Compound  System  Theory  Remark  Formation energy at the electrode's Fermi level (against graphite) [eV]
interstitial C in a stack of amorphous HfO2 between TiN(001) electrodes with 5.2 extra O per nm²  at an areal concentration of 8.6 × 10¹³ cm⁻² in the electrode's outer atomic plane at interface 1  DFT-HSE06  one site in one model; includes another atom's leaving its site; includes a wider rearrangement of the stack; not checked against measurements  2.21